First-principles data

InCdGaF6 (space group P312), Cl substituting for F, 1 in 18; r2SCAN50; computed largest gap near EF 6.302 eV; computed energy of the lowest unoccupied state relative to the highest occupied state 6.302 eV
tetragonal CdZn2STe2 (space group I-4m2); GW (G0W0@r2SCAN); computed largest gap near EF 1.686 eV; computed energy of the lowest unoccupied state relative to the highest occupied state 1.686 eV